* NdCuBi2 [P4/nmm, #129]: r2SCAN+rVV10 (remark: 4f moments left out) magnetic moment per atom 0.00 μB/atom
* (100) PdTi7Ge16O48 surface [P2, #3]: DFT-r2SCAN surface energy γ 0.67 J/m²
* BeSi2C3 [P6_3/mmc, #194]: DFT-r2SCAN heat of formation 0.07 eV/atom
* 1T-TiTe2 [P-3m1]: r2SCAN+D4 formation energy with respect to competing phases -35 meV/atom
* Ca3GeS4 [Pmn2_1, #31]: DFT-HSE06 heat of formation -1.80 eV/atom
* LiCaLaWO6 [P2_1, #4]: DFT-r2SCAN volume 12.2 Å³/atom
* Y3SiN4F [I4/mcm, #140]: DFT-r2SCAN ρ 5.63 g cm⁻³, formation energy with respect to competing phases 81 meV/atom, cohesive energy 6.21 eV/atom
* Ga3P6N13 [R3m], Hf on Ga's site: the study of a defect in HSE06 (with r2SCAN's lattice and size correction) EC − ED for Hf (HSE06) 0.97 eV, defect acceptor ionization energy EA − EV calculated with HSE06 3.91 eV, HSE06 ionization energy of the deepest defect level, measured from the nearer band edge 0.97 eV
* Hg36O35(O3) [C2, #5]: DFT-HSE06 volume 18.4 Å³/atom
* Sc2CF2 [P-3m1, #164], H_i: the study of a defect (r2SCAN+rVV10, against HSE06's band edges) ΔEf of the defect at midgap under optimal growth conditions for its formation 0.86 eV
* Ni3GeV4O16 [P-1, #2]: r2SCAN+U ρ 4.34 g cm⁻³, formation energy with respect to competing phases 66 meV/atom
* ScRe3N6 [P6_322, #182], He_i: DFT-r2SCAN binding energy (BE) of one additional He atom -0.82 eV, V(host + one He atom) − V(host) 2.8 Å^3, net spin moment change of the simulation cell after inserting one helium atom 0.00 μB